compound, symmetry, case, method, remark, result
reaction CoCp(CO)2* + H* → Co(CO)2* + CpH* on Co(0001), -, -, rev-vdW-DF2, "this method missed its lab check; only an estimate, as no saddle converged", E_a relative to separately adsorbed reactants 2.20 eV
Ir, No. 225, "freestanding 1.77 nm (110) film, at 300 K, for charge transport in the [1-10] direction in a slab of 13 atomic planes", RPBE on rescaled r²SCAN geometries, not checked against measurements, ballistic conductance per unit width for a Fermi level shift of -0.2 eV 34.1 G₀/nm; ballistic conductance per unit width for a Fermi level shift of -0.1 eV 33.3 G₀/nm; ballistic conductance per unit width for a Fermi level shift of +0.1 eV 34.7 G₀/nm; ballistic conductance per unit width for a Fermi level shift of +0.2 eV 36.6 G₀/nm
an extra Ba atom in amorphous InGaZnO4, -, Fermi level at mid-gap, PBEsol on r²SCAN geometries, not checked against measurements; a learned potential made the glass, minimum-energy charge state q 2 e
α-Ti, No. 194, "nearest-neighbor Ga_Ti–V_Ti pair, ground-state configuration along the migration path", GGA-PBEsol, -, on-site magnetic moment of the solute 0.0 μB; defect-induced change in total magnetic moment 0.0 μB
the gas-phase dissociative ionization e⁻ + GaCl3(NMe3) → GaCl3 + NMe3⁺ + 2 e⁻, -, -, PBE0-D3(BJ)//ωB97X-D3(BJ), not checked against measurements, thermodynamic threshold (T = 0 K) 9.18 eV
bare a-InGaZnO4 surface, -, "surface Zn atom (bonded to 3 O, and to N of the adsorbate; 1.6 Å below the adsorbate-free surface's top heavy atom) beside reacted SiH3(NMe2) (split into C2H8NSi (on O and Zn) and H (on Ga)), at a coverage of 0.86/nm²", HSE06 ΔSCF on r²SCAN+rVV10 geometries, "its lab check passed, but had no case like this; one small patch, and a learned potential made the glass; its calibration, in a metal, may not carry over; other products may be lower", "Zn 2p3/2 BE (vs. E_vac of the adsorbate-free surface, one-point calibration to experiment) 1027.41 eV"
intermetallic Hf2Au, No. 139, r2SCAN lattice parameters and atomic positions, HSE06 + Boltzmann transport with a constant relaxation time, the same calculation in r2SCAN missed its lab check on Hall coefficients for a constant mean free path, "ordinary R_H (B ∥ a, B → 0, 295 K) 8.83 ×10⁻¹⁰ m³/C; ordinary part of the weak-field Hall coefficient at 295 K for H//c (R_H < 0 if electron-like) 1.40 ×10⁻¹⁰ m³/C; orientationally averaged weak-field ordinary Hall coefficient at 295 K 6.35 ×10⁻¹⁰ m³/C"
Be-substituted polar orthorhombic ZrO2 with Be on 3.12% of cation sites and 1.56% of the O sites vacant to compensate it, -, "(111) film, 0% biaxial strain, one Zr31BeO63 SQS", r²SCAN+rVV10, -, Bader charge of Be (average) 1.76 e; Bader charge of Zr (average) 2.69 e; Bader charge of O (average) -1.35 e
isolated slab with 8 metal-atom layers built from bulk P21/c HfO2 in the (011) orientation, -, surface loading of 3 NH3 for every 37 Å² of each face, r²SCAN+rVV10, not checked against measurements; sensitive to the arrangement of H, average bond length in cation layer 7 from the surface with the higher vacuum level 2.121 Å; average bond length in cation layer 8 from the surface with the higher vacuum level 2.142 Å
substitutional O at a top-layer Si site of the Si-terminated PtSi(011) surface, -, "b < a < c setting, O relaxes off-site", rev-vdW-DF2, "this method missed its lab check on pure metals; a host atom moved far off its site; metastable, as the impurity lies lower away from the site", "substitution energy ΔE_sub (O reservoir: H2O gas minus H2, Si reservoir: solid Si) 1.41 eV; segregation energy relative to the equivalent site 5.1 Å below the surface (negative if this site is favored) -1.50 eV"
"freestanding ZrO2 membrane with (010) faces and 8 cation layers, derived from the polar oIII polymorph (Pca2_1)", -, "c-axis polarization, substitution of 2 F for one O on both sides of the slab (2 per side, cell area 27 Å²)", HSE06 on r²SCAN+rVV10 geometries, not checked against measurements; the k-mesh can miss a band edge, "electron affinity from the bulk CBM, averaged over both surfaces 3.15 eV"
gas-phase dissociative ionization e⁻ + Ir(C5Me5)(cod) → Ir(C5Me5) + cod⁺ + 2 e⁻, -, "cod: 1,5-cyclooctadiene", r²SCAN-D4//ωB97X-D3(BJ), not checked against measurements; a ground state's spin is unsure, thermodynamic threshold (T = 0 K) 13.36 eV
Tc + Au system (two neutral atoms in free space), -, "lowest state found, E(AB) − E(A) − E(B)", scalar-relativistic CCSD(T), not checked against measurements, interaction energy at a separation of 0.4 Å 7737.8 eV; interaction energy at a separation of 1 Å 261.4 eV; interaction energy at a separation of 1.1 Å 162.9 eV; interaction energy at a separation of 1.2 Å 103.1 eV; interaction energy at a separation of 1.3 Å 65.96 eV; interaction energy at a separation of 1.4 Å 42.67 eV
"SiH3N(CH3)2* dissociation to SiH2N(CH3)2* + H* over Si-precovered, Si-terminated CoSi2(111) (16.1 adatoms/nm²)", -, 1.12 nm² of surface per periodic cell, harmonic transition-state theory on rev-vdW-DF2, "this method missed its lab check on clean surfaces' barriers; may be too fast, as any rise to the separated fragments isn't counted", log₁₀ of the forward rate constant k_f (s⁻¹) at 200 °C 8.6; log₁₀ of the forward rate constant k_f (s⁻¹) at 300 °C 9.3; log₁₀ of the forward rate constant k_f (s⁻¹) at 400 °C 9.7; log10 of the reactive sticking probability at 300 °C -3.0
adsorbed Al(CH2CHCH2)I2 on Al/Ir-terminated IrAl(110), -, -, optB88-vdW//rev-vdW-DF2, the same calculation in rev-vdW-DF2 missed its lab check, "adsorbate binding energy (negative = attractive) -3.56 eV; formation energy relative to Al(s), CH4(g), HI(g) and H2(g) -2.35 eV"
intermetallic RuAl, No. 221, "freestanding 1.05 nm (110) film, 5-atomic-layer slab, ordered N adsorption on the top side at a coverage of 7.9 × 10¹⁴ atoms/cm², conduction along [001] at 300 K", PBEsol on rescaled r²SCAN geometries, not checked against measurements; functionals differ widely on its moments, ballistic conductance per unit width for a Fermi level shift of -0.2 eV 13.4 G₀/nm; ballistic conductance per unit width for a Fermi level shift of -0.1 eV 12.5 G₀/nm; ballistic conductance per unit width for a Fermi level shift of +0.1 eV 11.9 G₀/nm; ballistic conductance per unit width for a Fermi level shift of +0.2 eV 9.84 G₀/nm